Task: estimate the r2SCAN meta-GGA result for orthorhombic intermetallic La4Pd4CuAg (space group Pmma) (SL with (m, n) = (2, 2)).
Answer: average nearest-neighbor distance around Cu (CN = 2) 2.661 Å

Q: What does HSE06 hybrid DFT give for orthorhombic rubidium copper silver phosphide Rb4CuAgP2 (space group Amm2) (SL with (m, n) = (2, 2))?
A: The average nearest-neighbor distance around Cu (CN = 2) is 2.262 Å.